Computed values

When gaseous SnMeF (name: fluoro(methyl)tin) is calculated with r2SCAN-D4//ωB97X-D3(BJ) (remark: not checked against measurements), the vertical IP is 8.77 eV, the adiabatic IE is 8.50 eV, the vertical electron affinity is 0.90 eV, the adiabatic EA is 1.02 eV and the vertical electron detachment energy of the anion is 1.07 eV.
We ran rev-vdW-DF2 on r2SCAN+rVV10 geometries on the reaction Si-N + HF → Si-F + H-N of one molecule with one Si-N bond in hydrogenated amorphous silicon carbonitride (SiCN:H) with 21% H (modelled as Si46N32C26H28) (at one 1.79 Å bond picked for a low product, with the attacked Si bonded to 1 H and 3 N, and the leaving N to 3 Si at angles of 89° and 120° to the bond) (remark: barely checked against measurements; the glass is a bond-switching model; this glass's gap and easiest reactions may be those of defects; probably about 0.2 eV too low, to judge by coupled cluster on molecules; the highest of 2 saddles) and found that its energy of the activated complex relative to the free gas and the bare glass is 0.25 eV and its activation energy relative to the molecule's lowest-energy state next to the bond is 0.89 eV.